Task: estimate the r2SCAN result for ZrTi$_{5}$Co$_{4}$ (P4/mmm, no. 123).
Answer: site-projected magnetic moment of Zr -0.06 μB

Task: estimate the r2SCAN result for CaLa$_{3}$Ag$_{4}$ (P4/mmm, no. 123).
Answer: R(450 nm) 45 %, R(550 nm) 54 %, R(633 nm) 50 % and R(650 nm) 51 %

Task: estimate the r2SCAN result for Mn$_{2}$TiSi (P4/mmm, no. 123).
Answer: 3d orbital population per Mn atom (occupied states) 5.9, mean energy of the filled manganese 3d states measured from the Fermi level -2.32 eV, 3d orbital population per Ti atom (occupied states) 3.0, mean energy of the filled titanium 3d states measured from the Fermi level -2.29 eV, 3p orbital population per Si atom (occupied states) 3.2 and mean energy of the filled silicon 3p states measured from the Fermi level -4.24 eV

Q: What does r2SCAN give for La$_{3}$NiRh$_{6}$Pt$_{2}$ (R-3m, no. 166)?
A: The volume is 18.0 Å³/atom.

Task: estimate the r2SCAN result for Ta$_{4}$CrRu$_{3}$ (P4/mmm, no. 123).
Answer: unscreened Drude plasma energy 4.24 eV, smallest principal Drude plasma energy ħω_p 3.45 eV, energy of the lowest-lying plasmon 16.42 eV, solar absorptivity of the opaque material 42 %, luminous transmittance of a 10 nm thick film 16 % and width of the hyperbolic region 0.00 eV

Q: What does r2SCAN give for Y$_{4}$IrGa$_{12}$ (Im-3m, no. 229)?
A: The ΔH$_{f}$ is -0.65 eV/atom.

Task: estimate the HSE06 result for K2UTiO6 (Fm-3m).
Answer: calculated E$_{g}$ 3.54 eV

Q: What does r2SCAN+rVV10 give for C$_{10}$H$_{7}$BF$_{2}$N$_{2}$O$_{2}$ (P-1, no. 2)?
A: The DOS effective mass m$_{d}$* of the conduction band is 6.5 m0, the conduction band effective density of states N$_{c}$ at 300 K is 4.1e+20 per cm³, the energy separation to the next conduction band is 0.23 eV, the hole effective mass m$_{h}$* is 5.3 m0, the density of states effective mass of holes is 7.9 m0 and the 300 K effective density of valence-band states N$_{V}$ is 5.5e+20 per cm³.

Task: estimate the HSE06 result for Rb$_{2}$InGaBr$_{6}$ (Fm-3m, no. 225).
Answer: calculated lowest direct bandgap 2.03 eV and calculated energy gap including spin-orbit interaction 1.22 eV

Task: estimate the HSE06 result for betaII-lithium iron orthosilicate.
Answer: largest sphere-integrated Fe moment magnitude 3.34 μB

Task: estimate the r2SCAN+U result for V$_{5}$W$_{3}$O$_{20}$ (P1, no. 1).
Answer: DOS effective mass m$_{d}$* of the conduction band 6.3 m0, conduction band effective density of states N$_{c}$ at 300 K 4e+20 per cm³, E(next same-spin CB) − E(lowest CB) 0.64 eV, absolute energy difference between the majority- and minority-spin conduction band edges 0.05 eV, hole effective mass m$_{h}$* 4.3 m0 and density of states effective mass of holes 2.5 m0

Task: estimate the r2SCAN result for SrPdS$_{2}$ (Cmcm, no. 63).
Answer: linear pressure coefficient of E$_{g}$ -105 meV/GPa, calculated volume deformation potential of the band gap a$_{V}$ 4.80 eV, calculated derivative of the smallest direct gap with respect to ln V 4.78 eV and modulus of hydrostatic compression 45.9 GPa

Task: estimate the r2SCAN result for LiCrH$_{4}$ (I4$_{1}$/amd, no. 141).
Answer: site-projected magnetic moment of Cr 2.28 μB and site-projected magnetic moment of H -0.04 μB

Q: What does r2SCAN give for Mn$_{2}$Ge (I4/mmm, no. 139)?
A: The second-order elastic constant C$_{11}$ is 134 GPa, the second-order elastic constant C$_{12}$ is 63.6 GPa, the second-order elastic constant C$_{13}$ is 45.6 GPa, the second-order elastic constant C$_{33}$ is 196 GPa, the second-order elastic constant C$_{44}$ is 37.7 GPa and the second-order elastic constant C$_{66}$ is 83.6 GPa.

Task: estimate the r2SCAN result for Sr$_{2}$Fe(CN)$_{2}$ (Ibam, no. 72).
Answer: average Bader volume per Sr atom 17.2 Å3, average Bader volume per Fe atom 12.8 Å3, average Bader volume per C atom 10.6 Å3 and average Bader volume per N atom 15.7 Å3

Q: What does r2SCAN+rVV10 give for K$_{2}$PuCl$_{5}$ (Pnma, no. 62)?
A: The ΔH$_{f}$ is -2.46 eV/atom.

Task: estimate the HSE06 result for Cs3Hg2F9 (P-3m1).
Answer: calculated E$_{g}$ 0.47 eV

Task: estimate the r2SCAN result for Zr$_{3}$OsCu (Cmcm, no. 63).
Answer: number of interstitial electrons per formula unit 0.16

Task: estimate the r2SCAN result for Li$_{3}$In(BO$_{3}$)$_{2}$ (P2$_{1}$/c, no. 14).
Answer: 2p orbital population per O atom (occupied states) 5.0 and centre of gravity of the occupied O 2p states with respect to the top of the valence band -2.51 eV

Task: estimate the r2SCAN+U result for Tl$_{2}$MnSnF$_{6}$ (R-3, no. 148).
Answer: maximum sphere-projected spin moment 4.25 μB

Task: estimate the r2SCAN+rVV10 result for Rb$_{2}$TlVSe$_{4}$ (I-42m, no. 121).
Answer: V-site V$_{zz}$ -3.07 ×10²¹ V/m², asymmetry parameter η of the V EFG tensor 0.00, magnitude of the V quadrupole coupling constant 3.87 MHz, highest V NQR frequency 0.828 MHz, Se-site V$_{zz}$ 7.57 ×10²¹ V/m² and asymmetry parameter η of the Se EFG tensor 0.49

Q: What does r2SCAN shifted to the HSE06 gap give for Rb2Li2SnO4 (C2/m)?
A: The n$_{∞}$ is 1.79, the high-frequency dielectric constant is 3.20, the refractive index n (λ = 589 nm) is 1.82, the long-wavelength birefringence is 0.028, the double refraction for 589 nm light is 0.029 and the V$_{d}$ is 39.

Q: What does r2SCAN give for Sr4OF6 (P42/nmc)?
A: The shortest Sr–O bond length is 2.39 Å and the shortest Sr–F bond length is 2.46 Å.

Task: estimate the r2SCAN shifted to the HSE06 gap+SOC result for Cs$_{5}$AtBr$_{4}$ (Immm, no. 71).
Answer: n$_{∞}$ 1.67, high-frequency dielectric constant 2.77, refractive index n (λ = 589 nm) 1.70, long-wavelength birefringence 0.003, double refraction for 589 nm light 0.003 and V$_{d}$ 27